Simulation summary

compound, symmetry, expt., functional, bulk modulus [GPa]
Ba10Ni5Ta4O30, R-3m, -, r2SCAN+U, 104
La3Sb2Se3, I4/mmm, -, r2SCAN meta-GGA, 59
Cs5Nb12O32, P2/m, -, r2SCAN meta-GGA, 55
FeWN2, P-6m2, -, r2SCAN meta-GGA, 302
BeGaBr3, P21/c, -, r2SCAN meta-GGA, 10
Ba2La2GeS3, Pmma, -, r2SCAN+rVV10, 56
BaSrTh2Sc4Pt2Ge2N2, P4/nmm, -, r2SCAN meta-GGA, 69
CaMgAl2Si2N6, P1, -, r2SCAN meta-GGA, 187
Mg2V2O7, C2/m, -, r2SCAN meta-GGA, 114
KSn2Sb2, C2/m, -, r2SCAN+rVV10, 31
La16Ni8O33, P-4, -, r2SCAN+U, 133
TlAgZnSiS4, I-4, -, r2SCAN+rVV10, 53
orthorhombic osmium diboride, -, bulk modulus 365 GPa, r2SCAN+rVV10, 329
CdZn2F6, Pbcn, -, r2SCAN meta-GGA, 66
AgCu6O8, Pmn21, -, r2SCAN meta-GGA, 115
Cu2ZnSnSe3S, P1, -, r2SCAN meta-GGA, 67